At the r²SCAN+rVV10 level, K4CdP2 (R-3m) shows a K c-axis RMS displacement at 298 K of 0.202 Å, an rms displacement of K perpendicular to c at 298 K of 0.161 Å, a Cd c-axis RMS displacement at 298 K of 0.129 Å, an rms displacement of Cd perpendicular to c at 298 K of 0.152 Å, a P c-axis RMS displacement at 298 K of 0.131 Å and an rms displacement of P perpendicular to c at 298 K of 0.152 Å.